At the HSE06 on r2SCAN+rVV10 geometries level, an (100)-oriented 180° domain boundary in polar orthorhombic Hf0.5Zr0.5O2, space group Pca2_1 (with the tetragonal pattern reversed and the polar layers in register, cations ordered in planes that alternate along c, at -1% biaxial strain across the polar axis) (remark: not checked against measurements; the cell's two walls differ; the functionals may have ended in unlike forms of the wall) shows a wall energy of 263.7 mJ/m².
At the PBEsol on r2SCAN+rVV10 geometries level, an (010)-oriented 180° domain boundary in polar orthorhombic Hf0.750Ce0.250O2, space group Pca2_1 (with the tetragonal pattern reversed and the polar layers in register, which is locally Pbca, one random arrangement of 168 sites) (remark: not checked against measurements) shows a wall energy of -8 mJ/m².
At the PBEsol on r2SCAN+rVV10 geometries level, wurtzite Al0.667Mg0.167Hf0.167N, 180° domain wall, (11-20) wall plane (the armchair inversion boundary, one random arrangement of 240 sites) (remark: not checked against measurements) shows a wall energy of 237 mJ/m² and a mean barrier for the wall to move one step, held flat of 142 mJ/m².
At the HSE06 on r2SCAN+rVV10 geometries level, the 180° domain wall on (010) in polar orthorhombic (Pca21) Hf0.833La0.083Ta0.083O2 (with the tetragonal pattern kept and the polar layers in register, one random arrangement of 216 sites) (remark: not checked against measurements) shows a wall energy of 250 mJ/m² and a mean barrier for the wall to move one step, held flat (with oxygen staying in its cation tetrahedron) of 71 mJ/m².
According to r2SCAN on r2SCAN+rVV10 geometries, the 180° domain wall on (010) in polar orthorhombic (Pca21) Zr0.982Si0.018O2 (with the tetragonal pattern reversed and the polar layers in register, which is locally Pbca, one random arrangement of 168 sites) (remark: not checked against measurements) has a wall energy of -3 mJ/m².
At the r2SCAN level, wurtzite CuI, 180° domain wall, (10-10) wall plane (the zigzag inversion boundary IDB*) (remark: not checked against measurements; the functionals may have ended in unlike forms of the wall) shows a wall energy of 15.6 mJ/m².
At the r2SCAN on r2SCAN+rVV10 geometries level, the 180° domain wall on (010) in polar orthorhombic (Pca21) Hf0.750Zr0.250O2 (with the tetragonal pattern reversed and the polar layers in register, which is locally Pbca, one random arrangement of 168 sites) (remark: not checked against measurements) shows a wall energy of -26 mJ/m² and a mean barrier for the wall to move one step, held flat (with oxygen staying in its cation tetrahedron) of 612 mJ/m².